- Pt3HfO8 (P2/m): r2SCAN meta-GGA enthalpy of formation -1.35 eV/atom